DFT results

[DFT (PBEsol)] VCr2O6 [P-421m]: heat of formation = -2.17 eV/atom
[revPBE] Ta3AlC (tantalum aluminum carbide) [No. 221]: heat of formation = -0.15 eV/atom
[LAK] Hg3P2 [Pn-3m] (remark: doubtful: it includes the strain energy of another functional's geometry): heat of formation = 0.76 eV/atom
[PET-MAD-S 1.6 (machine-learned potential)] C3Si7 [No. 160]: heat of formation = 0.19 eV/atom
[PBEsol+D3(BJ)] Ca3PI3 [No. 221] (remark: doubtful: it includes the strain energy of another functional's geometry): heat of formation = -1.69 eV/atom
[DFT (PBEsol)] cubic BaTiO3 [Pm-3m]: heat of formation = -3.22 eV/atom [measured: BaTiO3 (P4mm): formation enthalpy -1659.8 kJ/mol (298 K)]
[DFT (PBE)] Co2NiRh2CuAl6 [No. 25] (remark: doubtful: it includes the strain energy of another functional's geometry): heat of formation = -0.67 eV/atom
[r2SCAN meta-GGA] Cu4GaTaO8 (copper gallium tantalum oxide) [No. 119]: heat of formation = -1.47 eV/atom
[r2SCAN meta-GGA] Cr4MnFeB4 (chromium manganese iron boride) [No. 83] (remark: doubtful: it includes the strain energy of another functional's geometry): heat of formation = -0.30 eV/atom
[revPBE] PbSnZr2O6 (lead tin zirconium oxide) [No. 123]: heat of formation = -2.39 eV/atom
[vdW-DF-cx] NbMo3S6Se2 [No. 6] (remark: doubtful: it includes the strain energy of another functional's geometry): heat of formation = -1.06 eV/atom
[DFT-LDA] alumotantite (AlTaO4) (remark: doubtful: it includes the strain energy of another functional's geometry): heat of formation = -3.40 eV/atom
[PET-OMAD-S (machine-learned potential)] TaNbC2 (tantalum niobium carbide) [No. 25]: heat of formation = -0.26 eV/atom
[DFT (PBE)] GeBiSbTe4, free-standing 2D crystal (remark: doubtful: it includes the strain energy of another functional's geometry): heat of formation = -0.12 eV/atom
[MACE-MPA-0 (machine-learned potential)] LiScZr2O6 (lithium scandium zirconium oxide) [No. 12]: heat of formation = -3.17 eV/atom
[DFT (PBE)] Hf8C5 (hafnium carbide) [No. 166]: heat of formation = -0.83 eV/atom
[SevenNet-l3i5 (machine-learned potential)] Sc6GaTe2 (scandium gallium telluride) [No. 189]: heat of formation = -0.74 eV/atom
[DFT-LDA] SrAg2BiP (strontium silver bismuth phosphide) [No. 107] (remark: doubtful: it includes the strain energy of another functional's geometry): heat of formation = -0.35 eV/atom
[DFT-LDA] GaSe (gallium selenide) [No. 216]: heat of formation = -0.17 eV/atom [measured: GaSe (phase not stated): formation enthalpy -38 kcal/mol (298 K)]
[LAK] Pt3PdGeSi3 [No. 6] (remark: doubtful: it includes the strain energy of another functional's geometry): heat of formation = -0.46 eV/atom
[PET-OMat-S (machine-learned potential)] intermetallic TaRuCoNi [No. 216]: heat of formation = -0.03 eV/atom
[MACE-MPA-0 (machine-learned potential)] CdTi4P4S [No. 139]: heat of formation = -0.66 eV/atom
[SCAN] intermetallic CdMgAuSn [No. 216]: heat of formation = -0.11 eV/atom
[PET-MAD-S 1.6 (machine-learned potential)] InBr (indium bromide) [No. 221]: heat of formation = -0.81 eV/atom [measured: InBr (Cmcm): formation enthalpy -0.8996 eV/atom (298 K)]